First-principles data

At the GGA-PBEsol level, the band of the Si-O stretch of O bonded to Ru and Si (one mode per cell) at the reacting site before the step O-Ru(C5H5)* + H2O + H2O → O-Ru(OH)* + CpH + H2O (earlier: RuCp2 binds at O-H and loses Cp as CpH) on hydroxylated (101) face of α-cristobalite SiO$_2$ with 4.9 OH nm⁻² present as single silanols (simulation cell of 1.6 nm²) shows a ⟨d⟩ of the stretching bonds of 1.605 Å.

According to r²SCAN, an extra Mg atom in borophosphosilicate glass at a 3:2:14 ratio of B to P to Si (q = 0, mean over supercells) (remark: not checked against measurements; the glass is a bond-switching model; a lower path may be missing) has an E$_m$ (10 Å, from lowest-energy site) of 2.43 eV.

At the r²SCAN level, a pair made of a Ca atom occupying a La lattice site and H at an interstitial site in rhombohedral LAO (R$\bar{3}$c, #167) (charge 0, C1 symmetry, local vibrational mode: the 2nd highest of 3, a bend or wag of H across its bond to O) shows a proportion of the vibrational mode's kinetic energy localised on the hydrogen of the defect of 0.95, a modal KE fraction (O neighbour, 0.99 Å from defect H) of 0.02 and an angle between the c axis and the displacement of the defect H atom of 76 degrees.

According to HSE, an O vacancy decorated with 2 H near the interface of Al$_2$O$_3$ on an Ga-terminated GaAs(001) substrate (0.1 Å into the amorphous Al2O3 from interface 1, the upper cation-terminated (001) face of GaAs against Al2O3) (remark: one site in one model; includes a wider rearrangement of the stack; not checked against measurements) has a total detachment energy of 2 H to free atoms at unchanged charge state +1 of 3.56 eV, a total detachment energy of 2 H to free atoms at unchanged charge state 0 of 4.38 eV and a total detachment energy of 2 H to free atoms at unchanged charge state -2 of 5.28 eV.

According to ωB97M(2) with measured sublimation enthalpies, the reaction Ir(C2H4)2(acac)(g) + 2 N2H4(g) → Ir(s) + 3/2 C2H4(g) + 4 HCN(g) + 2 CO(g) + 13/2 H2(g) (acac: acetylacetonate) (remark: the same calculation in ωB97M-V missed its lab check) has a reaction enthalpy ΔH at T = 298 K of 5.34 eV.

According to DD-PBE0 on HSE06 geometries, a Li atom occupying a Mg lattice site in magnesium oxide (MgO) (charge +1, spin 1, about Cs symmetry, nucleus: O with 6 Mg at 2.08 to 2.14 Å, 2.95 Å from the atom with the most spin, mean of 2 alike) (remark: HSE06, which gave the structure, may spread the hole too far) has an isotropic ¹⁷O HFCC of -1.57 MHz, a ¹⁷O dipolar hyperfine coupling T (A∥ = a$_{iso}$ + 2T) of -3.24 MHz, a ¹⁷O quadrupole coupling constant of -0.99 MHz and a N↑ − N↓ in the atom's Voronoi cell of 0.035 electrons.

According to DD-r²SCAN, Zn on Si's site in 3C-SiC (F-43m) (net spin 3 μB at charge +1 and 2 μB at charge 0) has a generalised configuration coordinate offset ΔQ between the +1 and 0 charge states of 1.02 amu^½ Å and a maximum atomic displacement between charge states +1 and 0 of 0.10 Å.

According to r²SCAN, an O atom (bonded to 4 Zn; 3.57 Å from the defect) at an O vacancy (charge 0; the missing O was bonded to 5 Zn; nearest metals Zn at 1.9 Å, Zn at 2.0 Å, Zn at 2.1 Å, Zn at 2.4 Å and Zn at 2.6 Å) in amorphous gallium-zinc oxide (1:5 Ga:Zn) (remark: such values missed their lab check; a learned potential made the glass) has a ¹⁷O quadrupolar coupling constant C_Q of 3.00 MHz and an EFG asymmetry parameter η of 0.69.

At the ωB97X-D3(BJ) level, the gas-phase protolysis MoO2(acac)2 + (CH3)3CNH2 → MoO2((CH3)3CNH)(acac) + Hacac (Hacac: acetylacetone (enol), acac: acetylacetonate) shows a length of the newly formed Mo–N bond in the first product of 1.93 Å, a Mayer bond order (MBO) of the newly formed Mo–N bond in the first product of 1.04, a Hirshfeld charge of Mo in the first product of 0.92 e, a length of the new hydrogen–oxygen bond in the second reaction product of 1.01 Å and a second-product Mayer bond order for the newly created H–O bond of 0.86.

According to r²SCAN+rVV10//rev-vdW-DF2, dissociation of adsorbed CH$_3$OH into adsorbed CH$_3$ and OH on Mo(110) with 2.3 cyclopentadienyl (Cp) per nm² already adsorbed (A = 1.75 nm²) (remark: the same calculation in rev-vdW-DF2 missed its lab check on clean surfaces' barriers) has an activation energy (E$_a$) relative to the adsorbed reactant state of 0.98 eV and a reverse reaction barrier with respect to separately adsorbed products of 3.04 eV.

At the HISS level, C on O's site in monoclinic ZrO2 (P21/c) (on the O site with 3 Zr neighbours at a mean 2.09 Å, net spin 1 μB at charge +3 and 2 μB at charge +2) (remark: it has rearranged away from the named sites; one charge is never the lowest (negative U); the spin is unsure; the host also self-traps holes; such values missed their lab check) shows a vertical emission energy for radiative capture of a hole by the defect in charge state +2 of 1.33 eV.

According to r²SCAN molecular dynamics, the recoil ejection of O from the surface of copper (111) (clean starting surface, added oxygen coverage 18.2 nm⁻²) (momentum imparted along the outward normal to the topmost atom, O, held to the surface by 3 O-Cu bonds, 0.66 nm² surface cell at 0 K) (remark: not checked against measurements) has an estimated final outward KE of ejected O following a recoil of 7.122 eV of 0.16 eV and an estimated final outward KE of ejected O following a recoil of 9.758 eV of 2.76 eV.

According to r²SCAN with half a core hole, an O atom (neighbours Zn at 1.96 Å (which has 5 O), In at 2.10 Å (6 O), In at 2.22 Å (6 O)) in amorphous indium gallium zinc oxide with an atomic ratio of In:Ga:Zn = 3:1:2 (melt-quench model no. 6, without defects, 1 eV smearing, energy calibration from the experimental ZnO peak position) (remark: such values missed their lab check; a learned potential made the glass) has an O K-edge XANES onset energy at σ = 0.25 Mb of 530.78 eV, an O K-edge XAS intensity-weighted average energy (IWAE, 528–548 eV) of 538.51 eV, an energy position of peak 1 of 4 in the O K-edge X-ray absorption near-edge structure of 533.4 eV, an energy of the 2nd of 4 peaks in the O K-edge XANES of 537.5 eV, an O K-edge absorption peak energy (3rd of 4 peaks) of 541.8 eV and a position of the 4th of 4 absorption peaks at the O K edge of 547.2 eV.

According to PBEsol ΔSCF on r²SCAN+rVV10 geometries, a C atom (in CH3; bonded to 3 H, and to Al of the surface) of the adsorbed product of the step Pt(MeCp)Me3 → Pt(MeCp)Me2* + Me* on bare Al(111) slab (adsorption density 0.91 nm⁻²) (remark: its lab check passed, but had no case like this; the product may have lower forms) has a C 1s binding energy (referenced to the Fermi level, calibrated to one measured line) of 283.22 eV.

According to RPBE//rev-vdW-DF2, Si$_3$H$_8$* dissociation to SiH$_3$SiH$_2$SiH$_2$* + H* over I-precovered (5.9 nm⁻²), Si-terminated C54-TiSi$_2$(111) (A = 1.36 nm²) (remark: the layer has a lower arrangement that the search missed; the layer rearranges into a higher form than its reference, and a lower one may exist; any barrier to entering the layer is left out) has an apparent activation barrier, referenced to the gas-phase reactant of 1.56 eV.

According to HSE, a vacancy on the Ga site near the interface of HfO$_2$ and GaN (0001) (interface 1: Ga-polar GaN(0001) against HfO$_2$, site 6.1 Å into GaN with 4 N neighbours) (remark: one site in one model; shallow levels aren't counted; the defect moves or rebonds away from this site) has a stable charge state at the VBM of GaN of 3 e and an equilibrium charge state with E$_F$ at the conduction band edge of GaN of -3 e.